Calculated properties

Ni4 Tb1 Y1 (space group #216) by DFT (PBEsol) => E_form -0.44 eV atom⁻¹
ordered Ge0.25Si0.75 (space group #156), neutral silicon-site vacancy (site 7 of 9), 36-atom supercell by DFT (PBE) (remark: doubtful) => net μ_spin per cell 0.368 μB, maximum local spin moment 0.025 μB
MoSeTe (space group P63mc), sheet, 1 layer by DFT (LDA) (remark: doubtful: it includes the strain energy of another functional's geometry) => E_form -0.44 eV atom⁻¹
Ge2 Pb3 Si1 (space group #156), (11-20) surface, 4.5 Å slab by PW91 => CBM depth below vacuum 3.95 eV
Hg1 Pb3 Se1 Te3 (space group #38) by MACE-MPA-0 (machine-learned potential) => frequency of the lowest Γ-point optical mode (negative values denote imaginary frequencies) 23.13 1/cm
aluminium bromide (space group #12), free-standing 2D crystal, 2-layer by r2SCAN+rVV10 => cleavage energy 0.21 J m⁻²
PdNiGe2 (space group Pmc21), (010) surface, 17.8 Å film by DFT (LDA) => E_surf 1.84 J m⁻²
Pt1 S4 Sn1 (space group #12), free-standing 2D crystal, 4-layer by PBE+D3(BJ) => effective mass of electrons 0.49 m_e